magnesium oxide (MgO), Rh incorporated on the Mg sublattice (Rh_{Mg}), spin magnetic moments of 0 and 1 μB in charge states +1 and 0, respectively / HSE06 (remark: such energies were too low in their lab check) / vertical emission energy for radiative capture of an electron by the defect in charge state +1 1.13 eV / vertical optical transition energy for electron ionization at q = 0 4.39 eV / vertical emission energy for recombination of a valence band hole with the defect in charge state 0 2.15 eV / Franck-Condon photoionization energy for hole release from charge +1 5.41 eV
gallium arsenide (GaAs), Ni incorporated on the Ga sublattice (Ni_{Ga}), ground-state configuration in each charge state / r2SCAN / lowest eigenvalue of the elastic dipole tensor in charge state -2, with the Fermi level at the VBM (positive for lattice expansion) -5.3 eV / P_2 (principal elastic dipole components ordered P_1 ≤ P_2 ≤ P_3, positive = expansive), q = -2, E_F = E_VBM -1.1 eV / largest principal value of the elastic dipole tensor in charge state -2 with the Fermi level at the VBM (positive for lattice expansion) -1.1 eV
(001)-oriented polar orthorhombic Hf0.5Zr0.5O2 (space group Pca2_1) between short-circuited oxygen-terminated IrO2(100) electrodes, 8 cation planes thick, ordered alloy, rutile IrO2 strained to fit the film, abrupt single-domain model, polarization counted from cubic fluorite, with 1/2 O removed for each outermost cation at its top interface, polarized away from the top interface, at the interface that the polarization points away from / r2SCAN+rVV10 (remark: not checked against measurements; the film reconstructed here) / interface distance d from the film's terminal cations to the electrode's first atomic layer 1.49 Å / rumpling of the electrode's first atomic plane 0.23 Å / total Bader charge in the interface-side half of the electrode slab -3.55 e/nm² / ⟨q_Bader⟩ of the film's outermost O atoms -1.14 e / z(outermost O) − z(outermost cations) in the film (z pointing outward) 1.05 Å
gallium phosphide (GaP) (F-43m), Mn substituting for Ga at the (111) coherent twin boundary, ortho-twin, in the -1 charge state / r2SCAN (VASP) / Q_Bader(Mn), site nearest the fault plane 1.0 e / distance from Mn on the site closest to the fault plane to its nearest P neighbor 2.402 Å / distance of the Mn atom from its nominal position when occupying the site nearest the fault plane 0.02 Å / Bader charge on Mn in the bulk-like region far from the fault 1.0 e / shortest Mn–P bond length far from the fault 2.399 Å / off-site shift Δr(Mn) at a site remote from the fault 0.00 Å
added boron atom in amorphous Ta4N5, in one cell, at the most stable site, with nearby atoms N 1.46, Ta 2.15, Ta 2.22, Ta 2.29, Ta 2.30 Å away / r2SCAN (remark: a learned potential made the glass) / B vibrational frequency (frozen host, lowest of three modes) 495 cm^-1 / partial-Hessian vibrational frequency (only the B atom displaced, middle of three modes) 653 cm^-1 / frequency of the highest of three localized B vibrations with the host held fixed 968 cm^-1
O vacancy in the interfacial region of orthorhombic HfO2(100) on amorphous Al2O3, 2.8 Å deep on the o-HfO2 side of interface 2, site bound to 4 Hf / r2SCAN (remark: one site in one model; a nearby site is lower; a lower state of another sort isn't counted; the same calculation in HSE06 missed its lab check) / defect charge transition energy (+2/0) above the valence band edge of orthorhombic HfO2 2.98 eV
H-covered GaN(0001), neutral Sn atom on Ga's site, H on three top atoms in four, 1.05 nm² cell / r2SCAN+rVV10 (remark: this method missed its lab check; the polar slab has an unscreened field; the reference has a trapped carrier, so it depends on that one's depth) / ΔE(5 → 1, covered site) for segregation between atomic layers (negative if favourable) -1.14 eV / surface segregation energy from the fifth atomic layer to a threefold site (negative if favourable) -1.73 eV / fifth-to-third atomic layer segregation energy ΔE_seg (negative when energetically favored) -0.43 eV
otherwise H-covered Si(001)-2×1, with its top layer of Ge, reaction GeH2C4H9* → GeH3* + CH2C(CH3)2(g) (β-hydride elimination; the group's β H atom goes to the Ge atom that bore the alkyl) at the two atoms of one dimer (Ge-GeH2C4H9 and Ge-H), A_cell = 2.36 nm² / rev-vdW-DF2//r2SCAN+rVV10 (remark: not checked against measurements) / activation energy 3.13 eV / E_a,rev (from adsorbed products) 2.18 eV